First-principles data

Pa2AsS [P4/mmm, #123] / r2SCAN meta-GGA / mean atomic volume 22.7 Å³/atom
CuFe2O4 [P-1] / r²SCAN+U / formation energy per atom -1.37 eV/atom; vs lab value: CuFe2O4 (phase not stated): formation enthalpy = -230.69 kcal/mol (single crystal, 298 K)
Bi2Ba6O11 [P1, #1] / r2SCAN meta-GGA / O2 release energy 2.20 eV per molecule / relative mass loss Δm/m0 for the first O2 release step 1.1 %
RuCrSr2O6 [R-3, #148] / r²SCANh / r²SCANh bandgap Eg 1.65 eV / offset of the lowest direct bandgap above the fundamental bandgap with the r2SCANh hybrid functional 0.15 eV
CoLa2As4 [Pm, #6] / r2SCAN meta-GGA / mean atomic volume 23.3 Å³/atom
Ti2O3(NO3)2 [C2/m] / r²SCAN+U+rVV10 / theoretical smallest direct band-gap energy Eg,dir 3.05 eV
Sc2PdBaO6 [P63/mcm, #193] / r²SCAN+rVV10 / mass density 4.53 g/cm^3 / ΔE vs. competing phases 74 meV/atom / cohesive energy (E_coh) 5.96 eV/atom
CoMg [Fd-3m, #227] / r2SCAN meta-GGA / formation energy per atom 0.04 eV/atom